According to RPBE-D3//r2SCAN+rVV10, ZrCp(NMe2)3 adsorbed on dried amorphous SiO2, with strained, exposed Si and 1.4 free OH per nm² (coverage 0.69 per nm², reacted: split into ZrC9H17N2 (on O) and C2H6N (on Si), 1 Zr-N bond opened) (remark: the same calculation in r2SCAN+rVV10 missed its lab check; one small patch, and a learned potential made the glass; the surface is metastable, as it has a lower form; other products may be lower) has a reactive adsorption energy relative to the gas-phase molecule (negative = exothermic) of -3.57 eV.
At the rev-vdW-DF2//r2SCAN+rVV10 level, TiBr4 on the bare p(2×2)-reconstructed Si(100) surface with buckled dimers (coverage 0.85 per nm², reacted: split into TiBr3 (on Si) and Br (on Si), 1 Br-Ti bond opened) (remark: the same calculation in r2SCAN+rVV10 missed its lab check; other products may be lower) shows a reactive adsorption energy relative to the gas-phase molecule (negative = exothermic) of -2.17 eV.